compound  space group  case  experiment  functional  remark  result
RhCo  No. 166  Cu-on-Co substitution, 1 in 16  -  PBEsol  -  cell parameter a 2.606 Å; c-axis lattice parameter 12.50 Å; average bond length at the dopant site (12 nearest neighbors) 2.608 Å; ΔV/V (per-atom volumes) 0.250 %
Hf2Cd  I4/mmm  (001) surface, 6.9 Å film  -  r2SCAN+rVV10  -  density of states within about 0.2 eV of the Fermi energy 1.856 states/eV per atom
tetragonal tungsten disilicide(110) surface  -  4.6 Å film  WSi2 (I4/mmm): work function = 4.62 eV  PBE  -  work function 4.40 eV
HfSnS2Se2  Pm  sheet, 2 layers  -  PBE+D3(BJ)  -  cleaving energy 0.36 J/m^2
InAlAsSb  No. 160  neutral In-on-Al antisite, 28-atom cell  -  PBE  -  density of states within about 0.4 eV of the Fermi energy 0.069 states/eV per atom
RhAuPb4(100) surface  No. 97  7.0 Å film  -  PBEsol  -  average nearest-neighbour interatomic distance 2.759 Å; geometric slab thickness excluding atomic radii 5.484 Å; separation of the closest pair of atoms 2.692 Å
HfTi2N3(10-10) surface  No. 164  10.6 Å film  -  LDA  doubtful: the average over energy may be far from the value at the Fermi level itself, and can even change the other way  density of states within about 0.2 eV of the Fermi energy 0.448 states/eV per atom
SnGe2SeTe2(11-20) surface  No. 156  4.2 Å film  -  LAK  -  calculated Eg 1.06 eV